First-principles data

We ran r²SCAN on a neutral Ni vacancy (next to 8 Al and 4 Ni) in TiPtNi3Al5 (space group P1) (30-atom cell) and found that its density of states within about 0.4 eV of the Fermi level is 0.456 states/eV per atom.

When In3 Pt2(0001) surface (space group P-3m1) (5.5 Å film) is calculated with PBEsol, the surface energy is 0.98 J/m².

When CrB-type YGe (space group Cmcm) is calculated with HSE06 (remark: doubtful: it includes the strain energy of another functional's geometry), the formation energy is -1.00 eV per atom.

When Al1 B1 In1 P3 (space group Pmn21) is calculated with HISS, the calculated band gap is 1.45 eV.

We ran r²SCAN on the (100) surface of Ni4Zn3Ge (space group I4/mmm) (5.7 Å film) and found that its work function is 4.68 eV.

When germanium on the carbon site (GeC) (next to 4 Si) in C4 Hf1 Si2 W1 (space group P3m1) (1 in 16) is calculated with r²SCAN, the substitution energy is 2.47 eV.

We ran r²SCAN+D3(BJ) on Ag1 S1 Sr1 Te2 Y1(010) surface (space group Cmcm) (14.3 Å film) (remark: doubtful: it includes the strain energy of another functional's geometry) and found that its surface energy is 0.72 J/m².

When zinc on the cobalt site (ZnCo) in B2 Co1 Fe1 Ni2 (space group Cm) (1 in 6) is calculated with HSE06, the density of states within about 0.4 eV of the Fermi level is 0.238 states/eV per atom, the spin polarisation near the Fermi level is -6.93 %, the net spin moment of the cell is 28.07 μB and the largest spin moment on one atom is 3.034 μB.